Simulation summary

Al3P2As (P3m1), +1.5% strain along the [1-100] axis, no transverse cell relaxation; PBE; elastic strain energy: 2.108 meV/atom; stress along the uniaxial loading direction (positive for tension): 2.059 GPa
ZnTlScO4 (R3m); PW91; effective mass of electrons: 0.22 m0
Ge3Sn (Cm); PET-OMat-S (machine-learned potential); Debye temperature derived from elastic moduli: 276.9 K
Ir4GeSi3 (R3); MACE-MPA-0 (machine-learned potential); min. optical phonon freq. at Γ (imag. as negative): 94.61 cm⁻¹
Fe6CoPtNi2 (P4mm); MACE-MPA-0 (machine-learned potential); V/N: 12.2 Å3/atom
PtCoSi (F-43m); r2SCAN; V/N: 13.6 Å3/atom
Hf2ZrTiO8 (Pmm2), at 15 GPa; PBE (remark: doubtful: the differences between the cells may be largely numerical noise or rounding); effective mass of electrons: 1.27 m0
Fe3PtNi4 (P4/mmm); EAM (force field); V/N: 11.3 Å3/atom
Fe3Sn (P63/mmc), non-spin-polarized; WC (remark: doubtful: it includes the strain energy of another functional's geometry); E − EFM (reference started ferromagnetic): 375.4 meV per Fe atom
NbWS4 (P-6m2), +0.5% biaxial strain parallel to (0001); PBE+D3(BJ); V/N: 18.1 Å3/atom
Li2H2SeO5 (P21); PBEsol (remark: doubtful); harmonic mean of the directional hole effective masses: 6.385 m0
ZrGeO4 (P4/nbm); PBEsol (remark: doubtful); harmonic mean of the directional hole effective masses: 1.987 m0
PtP2SnSe6 (C2), +1% strain along the [001] axis, no transverse cell relaxation; r²SCAN+rVV10; harmonic mean of the directional hole effective masses: 2.028 m0
YScV2Si4S4 (I4mm), +2.4% biaxial strain in the (001) plane; r2SCAN; unit cell dimension a: 5.046 Å; c-axis length: 15.66 Å; D_calc: 3.966 g/cc; mean nearest-neighbour distance: 2.586 Å; shortest Si–neighbor distance in the first coordination shell: 2.508 Å; distance from silicon to the furthest atom in its first coordination sphere: 2.635 Å
Cd2NF (R-3m), uniaxially strained by +1% along [0001]; RPBE; D(E) averaged from about 0.2 eV below to about 0.2 eV above EF: 0.130 states/eV per atom; elastic strain energy: 0.311 meV/atom; stress along the uniaxial loading direction (positive for tension): 0.733 GPa
Fe2PtPd3Ni6 (Pmm2); EAM (force field); bulk modulus: 162 GPa